First-principles data

[r2SCAN] Y2S3 (Pnma): magnetic moment per atom = 0.0 μ_B/atom
[r2SCAN] SnIn2ZnN4 (Pmn2_1): volume = 15 Å³/atom
[HSE06+D3] (SF3)(BF4) (trifluorosulfonium tetrafluoroborate) (P-3): calculated VBM–CBM gap = 7.4 eV
[r2SCAN+U] RhFeO3 (R-3): ρ_calc = 6.57 g cm⁻³, energy relative to competing phases = 45 meV per atom
[DD-r2SCANH with spin-orbit coupling] Be3ZnSe4 (P3m1): calculated VBM–CBM gap = 3.9 eV
[r2SCAN+U with independent particles and r2SCAN+U's gap, where absorption reaches 1 per μm] AlCr12Rh7O48 (P1) (remark: by direct transitions alone, 0.14 eV above the indirect gap): absorption onset (α = 1 μm⁻¹) = 1.11 eV
[r2SCAN+rVV10] BeB23As23Te (P3m1): ρ_calc = 5.25 g cm⁻³, energy relative to competing phases = 53 meV per atom, cohesive energy = 4.70 eV atom⁻¹
[r2SCAN] RaSiO3 (C2/c): calculated direct band gap = 4.70 eV
[r2SCAN+U] AlV7O16 (C2/c) (remark: the magnetic order is undecided): magnetic moment per atom = 0.0 μ_B/atom
[vdW-DF-cx] Ta3SeS8 (P2_1/m): volume = 18 Å³/atom
[r2SCAN+rVV10] SnSb2 (510) surface (Cmmm): surface energy = 0.5 J m⁻²
[PBEsol] Nb2N (I41/amd): ρ_calc = 8.46 g cm⁻³, energy relative to competing phases = 100 meV per atom, Fermi-level density of states = 0.53 per eV per atom; vs lab value: Nb2N (hexagonal close-packed, P63/mmc): density 8.08 g/cm³ (pycnometry)